First-principles data

We ran vdW-DF2 on RuCo3Ni2 (space group P3m1) and found that its magnetic moment per atom is 0.93 μB/atom.